Q: What does r2SCAN give for substitutional Au on the Si site in β-silicon nitride (spin magnetic moments of 1 and 0 μB in charge states -2 and -3, respectively) (remark: this method missed its lab check)?
A: The (-3/-2) level relative to the valence band maximum is 2.74 eV and the (-3/-2) level's depth below the conduction band minimum is 2.25 eV.

Task: estimate the binary-encounter-Bethe (BEB) theory on Hartree-Fock orbitals with an ωB97M-V threshold result for gaseous MoH5 (name: molybdenum pentahydride) (remark: not checked against measurements; Hartree-Fock's electronic state may differ from DFT's).
Answer: total electron ionization cross section at 70 eV 7.54 Å², total electron ionization cross section at 100 eV 7.19 Å², total electron ionization cross section at 200 eV 5.58 Å², total electron ionization cross section at 500 eV 3.23 Å² and total electron ionization cross section at 1000 eV 1.95 Å²

Q: What does HSE06 on r2SCAN+rVV10 geometries give for Sc-substituted AlN in the rocksalt structure (Sc cation-site fraction 25%) (σ = 0, single SQS configuration, Al$_{36}$Sc$_{12}$N$_{48}$) (remark: not checked against measurements)?
A: The valence-band-edge shift from the wurtzite phase, referenced to the anions is 1.11 eV and the CBM offset from the wurtzite phase with alignment at the anions is -0.76 eV.

Task: estimate the r2SCAN+rVV10 result for the reaction [C5H8O2]H* + RuO4 → [C5H8O2]ORuO2(OH)* at a full inhibitor layer of pivalic acid (bound by tBuCOOH + OH* → C5H9O2* + H2O; 2.8 per nm²), less one molecule per cell, on amorphous SiO$_{2}$ with 4.1 OH/nm² (simulation cell cross-section 1.45 nm²) (remark: one patch of a glass that a learned potential made; the slab has a lower form).
Answer: interatomic distance between the reacting hydrogen and oxygen atoms at the transition state 1.11 Å, interatomic distance between the reacting carbon and oxygen atoms at the transition state 2.45 Å and interatomic distance between the reacting carbon and hydrogen atoms at the transition state 1.50 Å

Task: estimate the LAK with a full core hole on r2SCAN geometries result for an O atom (neighbours In at 2.10 Å (which has 5 O), In at 2.12 Å (5 O), In at 2.13 Å (5 O); 2.85 Å from the defect) at an O vacancy (charge +2; the missing O was bonded to 1 In, 1 Ga and 1 Zn; nearest metals Zn at 2.3 Å, In at 2.6 Å, Ga at 2.7 Å, Zn at 3.2 Å and In at 3.4 Å) in amorphous InGaZnO$_{4}$ (a-InGaZnO$_{4}$) (remark: such values missed their lab check; a learned potential made the glass).
Answer: oxygen K-edge absorption threshold shift ΔE relative to the same atom in the absence of the defect -0.03 eV and change in oxygen K-edge X-ray absorption centroid energy from that of the same atom without the defect 0.07 eV

Q: What does HSE06 (relaxed in HSE06) give for fluorine interstitial defect in a-Ga-Zn-O, Ga/Zn = 5/1 (site where it relaxes to a fluoride ion in the -1 charge state, F coordinated to Ga (1.95 Å) and Zn (2.02 Å), Fermi level at the CBM, relative to ½F$_{2}$) (remark: a learned potential made the glass; not checked against measurements; one site in one model)?
A: The defect formation energy, q = -1 is -3.89 eV.

Q: What does r2SCAN+rVV10 give for orthorhombic antipolar HfO$_{2}$ (space group No. 61, Pbca) containing gallium on 12.5% and niobium on 12.5% of its cation sites (σ = 0, single SQS configuration, Hf$_{24}$Ga$_{4}$Nb$_{4}$O$_{64}$)?
A: The effective CN of Ga is 5.8, the mean interatomic distance from Ga to its bonded neighbors is 2.048 Å, the effective CN of Hf is 6.8, the mean interatomic distance from Hf to its bonded neighbors is 2.127 Å, the effective CN of Nb is 6.6 and the mean interatomic distance from Nb to its bonded neighbors is 2.044 Å.

Task: estimate the DD-PBE0 result for one Cl atom replacing one O atom in amorphous In-Ga-Zn oxide (In:Ga:Zn atomic ratio 1:2:1) (Fermi level at E$_{c}$, reference states 1/2 Cl$_{2}$ and 1/2 O$_{2}$, first shell of the O site before defect formation: Zn 1.99 Å, In 2.16 Å, Ga 2.18 Å, In 2.23 Å) (remark: a learned potential made the glass; not checked against measurements; one site in one model; includes a lasting rearrangement of the glass).
Answer: defect formation energy, q = -1 1.68 eV

Q: What does transition-state theory on ωB97M-V//r2SCAN+rVV10 give for the reaction O-H* + Si(nBu)(OH)3 → O-Si(nBu)(OH)2* + H2O (Si(nBu)(OH)3 = butyltrihydroxysilane) on amorphous Al2O3 with 7.2 OH per nm² (1.11 nm² cell, gas at 10 Pa) (remark: r2SCAN+rVV10 missed its lab check on sticking probabilities; a lower path may exist; one patch of a glass that a learned potential made; the saddle covers only part of the step; the slab has a lower form; with estimated vibrations)?
A: The lg(r$_{net}$ / s⁻¹) per site, competing pathways excluded, T = 150 °C is -1.8, the lg(r$_{net}$ / s⁻¹) per site, competing pathways excluded, T = 250 °C is 0.9, the lg(r$_{net}$ / s⁻¹) per site, competing pathways excluded, T = 350 °C is 1.4 and the lg(r$_{net}$ / s⁻¹) per site, competing pathways excluded, T = 450 °C is 0.6.

Task: estimate the r2SCAN ΔSCF on r2SCAN+rVV10 geometries result for a Cl atom (in ClMoO2; bonded to Mo) of the adsorbed product of the step O-H* + MoO2Cl2 → O-MoO2Cl* + HCl on (010) β-Ga$_{2}$O$_{3}$ hydroxylated to 5.8 bridging and 5.8 terminal OH/nm² (0.73 nm⁻² coverage) (remark: not checked against measurements; the product may have lower forms).
Answer: Cl 2p3/2 XPS chemical shift referenced to the Cl atom bonded to Mo in the free MoO$_{2}$Cl$_{2}$ molecule -2.39 eV, ΔBE_initial(Cl 2p3/2) vs. Cl bonded to Mo in MoO$_{2}$Cl$_{2}$(g) -1.23 eV and core-hole screening part of the Cl 2p3/2 CLS relative to Cl bonded to Mo in an isolated MoO$_{2}$Cl$_{2}$ molecule -1.16 eV

Q: What does PBEsol on r2SCAN+rVV10 geometries give for Y_Hf–V_O pair at the 180° (010) DW in polar o-phase HfO$_{2}$ (Pca2_1) (wall propagation by O passage through the cation plane, tetragonal mode flipped with zero polar-layer shift (local Pbca stacking), total defect charge +1, sites (0, 0, 0) and (0.25, -0.25, 0.25) of the nonpolar prototype cell, 3-fold O site, areal pair density 1/(53 Å²)) (remark: not checked against measurements; uncorrected for its images' field, which can attract the wall)?
A: The activation energy of the single wall step that crosses the defect, taken in the easier direction is 0.893 eV, the energy barrier for the domain wall to step through the defect in the harder direction is 0.988 eV, the overall migration barrier of the domain wall past the defect in the easier direction is 0.959 eV and the maximum cumulative energy rise as the domain wall passes the defect, harder direction is 0.988 eV.

Task: estimate the ωB97M-V/C-PCM//B3LYP-D4 with no outer waters and a literature proton hydration energy result for the solution equilibrium C$_{5}$H$_{9}$NO$_{4}$ ⇄ C$_{5}$H$_{8}$NO$_{4}$⁻ + H⁺ (solvent: water) (ligand, in any protonation state: L-glutamate) (remark: the same calculation in ωB97M-V/SMD missed its lab check).
Answer: acid dissociation constant (pKa) at 25 °C 5.0

Task: estimate the scalar-relativistic ωB97M-V result for a neutral Tc atom interacting with a neutral Tl atom in vacuum (classical trajectories on the repulsive branch of the lowest potential curve found, at the stated c.m. energy) (remark: not checked against measurements).
Answer: MTCS at 100 eV 5.61 Å², MTCS at 300 eV 3.60 Å², MTCS at 1000 eV 2.08 Å² and MTCS at 3000 eV 1.17 Å²

Q: What does PBE0-D3(BJ)//ωB97X-D3(BJ) give for the gas-phase dissociative electron attachment e⁻ + GeF3(NH2) → GeF3⁻ + NH2 (remark: not checked against measurements)?
A: The 0 K thermochemical threshold energy is 0.07 eV.

Task: estimate the HSE06 (relaxed in HSE06) result for O interstitial in amorphous In-Ga-Zn-O (In:Ga:Zn = 1:1:2) (Fermi energy at E$_{C}$, chemical potential set by ½O$_{2}$) (remark: a learned potential made the glass; not checked against measurements, and a related check on crystals missed).
Answer: SD of E$_{form}$ over sites (charge state 0) 0.20 eV, SD of E$_{form}$ over sites (charge state -1) 0.34 eV and SD of E$_{form}$ over sites (charge state -2) 0.43 eV

Task: estimate the r2SCAN result for Al substituting for Ir at the coincidence interface of IrAl(110) with Ta-terminated WC-type TaN(0001) (one antisite atom per 1.14 nm², matched at 9:16 surface cells, rotated by 5.9°, TaN strained by -0.4% and -4.2%) (remark: not checked against measurements; an idealized interface, with no sites tried inside the TaN; the host has moments that may be an artifact; the conductor would break within itself first).
Answer: free-surface segregation energy from a substitutional site in bulk IrAl (negative if bound) (antisite atom on the TaN fracture surface) -0.82 eV

Task: estimate the r2SCAN+rVV10 result for rutile TiO$_{2}$ with 1 Ti replaced by Hf in a supercell of 8 formula units ((001) layer biaxially strained by +2%, C2 space group) (remark: not checked against measurements).
Answer: effective coordination number (ECN) of hafnium 6, maximum atomic displacement of Hf relative to its ideal position 0.02 Å and maximum atomic displacement of O relative to its ideal position 0.11 Å

Q: What does DLPNO-CCSD(T)/CBS//B3LYP-D4 plus ωB97M-V/SMD solvation give for Si-Si scission by H2O(l) (Si model cluster: SiH$_{2}$(SiH$_{3}$)-SiH$_{3}$) (neat H₂O, direct path not via an adduct, 3 added explicit H₂O) (remark: this method missed its lab check)?
A: The free energy of the pre-reaction complex with respect to the isolated reactants at 25 °C is 21.8 kJ mol⁻¹, the transition-state free energy relative to infinitely separated reactants at 25 °C (Si–O bond forms as Si–Si bond breaks, with 4 H transfers) is 151.0 kJ mol⁻¹ and the free energy of the product complex with respect to the isolated reactants at 25 °C is -37.1 kJ mol⁻¹.

Q: What does PBEsol give for 2-atom Ta nucleus on a Cu(111) substrate (lowest-energy geometry found, no chemical reaction with the support) (remark: the same calculation in r2SCAN+rVV10 missed its lab check)?
A: The cluster binding energy per atom vs. separated adatoms on the surface (positive = bound) is 1.31 eV, the adatom detachment energy (one atom, final state an isolated adatom) is 2.63 eV, the E$_{f}$/atom, referenced to the bulk metal is 3.04 eV and the cluster binding energy per atom with respect to atoms in vacuum (> 0 if bound) is 5.90 eV.

Task: estimate the r2SCAN on r2SCAN+rVV10 geometries result for an m-HfO$_{2}$ (101) slab in vacuum (P21/c, 8 cation layers) (no adsorbates) (remark: not checked against measurements).
Answer: specific surface energy (mean of both faces) 1.87 J/m2, excess energy over the monoclinic bulk crystal (space group P21/c) 595.3 meV per cation and size of the vacuum-level shift from one face to the other 0.01 eV

Task: estimate the PBEsol + transition-state theory with r2SCAN vibrations result for the Ni vacancy on Si-terminated MnP-type NiSi(011) (ideal cut, lowest-energy termination) (remark: the same calculation in r2SCAN missed its lab check on pure metals' adatoms; a lower path may exist; may not be converged with the cell's size).
Answer: log₁₀(D$_{⊥}$ / cm² s⁻¹) of the defect at 300 °C, perpendicular to [100] -12.4, log10 of the mass-transfer surface diffusivity δ$_{s}$·D$_{s}$ in cm^3/s across [100] at 100 °C, stoichiometric composition -34.9, log10 of the mass-transfer surface diffusivity δ$_{s}$·D$_{s}$ in cm^3/s across [100] at 300 °C, stoichiometric composition -25.8 and log10 of the mass-transfer surface diffusivity δ$_{s}$·D$_{s}$ in cm^3/s across [100] at 400 °C, stoichiometric composition -23.3

Task: estimate the a collision-limit estimate on CCSD(T)//PBE0-D3(BJ) result for the gas-phase reaction AsMe3 → AsMe2 + Me (remark: not checked against measurements).
Answer: log10(k∞,max/s⁻¹) at 200 °C -11.1, log10(k∞,max/s⁻¹) at 300 °C -5.9 and log10(k∞,max/s⁻¹) at 400 °C -2.3

Task: estimate the a collision-limit estimate on PBE0-D3(BJ) result for the gas-phase reaction Pt(PMe3)2 → Pt(PMe3) + PMe3 (remark: not checked against measurements).
Answer: log10(k∞,max/s⁻¹) at 200 °C -5.9, log10(k∞,max/s⁻¹) at 300 °C -1.6 and log10(k∞,max/s⁻¹) at 400 °C 1.4

Task: estimate the r2SCAN+rVV10 result for the reaction OMe* + H* → MeOH (ligand's removal by adsorbed hydrogen; following MeOH → OMe* + H*) on bare Rh(111) surface (periodic surface cell, 0.99 nm²) (remark: r2SCAN+rVV10's magnetism here may be an artefact).
Answer: Bader charge on the reacting O atom in the transition state -0.98 e and Bader charge on the reacting H atom in the transition state 0.15 e

Task: estimate the rev-vdW-DF2 result for solid C6H18SSi2 (SMILES C[Si](C)(C)S[Si](C)(C)C) (molecular crystal, sp. gr. C2/c, Z(primitive) = 2).
Answer: calculated density 1.089 g/cm^3, unique-axis lattice constant 5.631 Å and lowest zone-center optical phonon frequency 34 cm⁻¹

Q: What does rev-vdW-DF2 on r2SCAN+rVV10 geometries give for one H2 molecule in amorphous Si$_{42}$C$_{10}$O$_{64}$ cell representing H-free SiOC with 9 at.% C (at one cell's limiting aperture, a ring window of 7 Si and 7 O atoms, centered 2.3 Å from the closest atom of the undeformed glass, nearest contact H–O 2.21 Å) (remark: not checked against measurements; the glass is a bond-switching model)?
A: The overall permeation barrier along the optimal minimum-energy path (MEP) through the glass, referenced to the isolated gas species is 0.23 eV and the overall diffusion barrier along the optimal minimum-energy path (MEP) through the glass, referenced to the lowest-energy site is 0.37 eV.

Q: What does PBEsol + transition-state theory with r2SCAN vibrations give for Mo$_{3}$Al in Pm-3n (exactly stoichiometric) (remark: the same calculation in r2SCAN missed its lab check on diffusion in compounds; a lower path may exist)?
A: The diffusion activation energy Q of Mo for net transport, not tracer diffusion, at 300 °C is 4.80 eV, the base-10 logarithm of the net-transport diffusion coefficient of molybdenum, as distinct from its tracer value, in cm²/s at 100 °C is -65.7, the base-10 logarithm of the net-transport diffusion coefficient of molybdenum, as distinct from its tracer value, in cm²/s at 300 °C is -43.0 and the base-10 logarithm of the net-transport diffusion coefficient of molybdenum, as distinct from its tracer value, in cm²/s at 400 °C is -36.8.

Task: estimate the transition-state theory on r2SCAN+rVV10 result for the etch step *NiCl + *Cl → NiCl2(g) (the Ni is an adatom, and takes Cl from the terrace) on NiAl(110) with 1.1 Cl per nm² on its terrace (0.92 nm^2 surface supercell) (remark: not checked against measurements; the products lie above the transition state; the saddle may be that of another motion).
Answer: log10 of the rate constant for crossing the barrier (in s⁻¹) at 25 °C 8.9, log10 of the rate constant for crossing the barrier (in s⁻¹) at 250 °C 10.6 and log10 of the rate constant for crossing the barrier (in s⁻¹) at 600 °C 11.5

Q: What does RPBE on r2SCAN geometries give for the midpoint of the slip by 1/2[1-11] on (110) in a random bcc Mo0.5Ti0.5 alloy (without segregation) (remark: not checked against measurements)?
A: The γ-surface energy is 783 mJ/m².

Task: estimate the ωB97M-V//ωB97X-D3(BJ) result for the gas-phase dissociative ionization e⁻ + SnMeF3 → SnMeF2 + F⁺ + 2 e⁻ (remark: not checked against measurements).
Answer: 0 K thermochemical threshold energy 22.29 eV

Q: What does transition-state theory on optB88-vdW//r2SCAN+rVV10 (no better than guessing on published processes) give for the initial uptake of dicarbonyl(cyclopentadienyl)(ethyl)ruthenium after the inhibitor (dimethylamino)trimethylsilane (100 Pa; a layer with a one-molecule gap in each cell wherever it stays) on bare Ru(0001) versus amorphous SiO2 with 4.1 OH per nm² (precursor at 10 Pa) (remark: r2SCAN+rVV10 missed its lab check on sticking probabilities; first steps on ideal surfaces, not a film's selectivity; one patch of a glass that a learned potential made; the slab has a lower form; this approach missed its lab check on selectivity; uptake on Ru(0001) may be too high; uptake on SiO2 may be too high)?
A: The log10 of the relative uptake rate on Ru(0001) versus SiO$_{2}$ at 150 °C is 16.9 and the log10 of the relative uptake rate on Ru(0001) versus SiO$_{2}$ at 250 °C is 14.2.

Task: estimate the r2SCAN+rVV10 result for a C atom (in C2H5O; bonded to 2 H, O and C) of reacted Si(OEt)4 (split into C6H15O3Si (on W) and C2H5O (on W)) on pristine W(110) (0.88 nm⁻² coverage) (remark: other products may be lower).
Answer: C–H bond length 1.10 Å, C–O bond length 1.41 Å, r(C-C) 1.51 Å and vertical offset Δz from the highest non-H atom of the pre-adsorption surface 3.3 Å